Calculated properties

O solute at the bcc Mo Σ7 (321)[-111] STGB, interstitial impurity, 1.08 impurity atoms per nm²; r²SCAN; minimum O-Mo distance 2.06 angstrom; net atomic charge of the O solute from Bader analysis -1.23 e; GB expansion along the plane normal, referenced to the clean GB 0.06 angstrom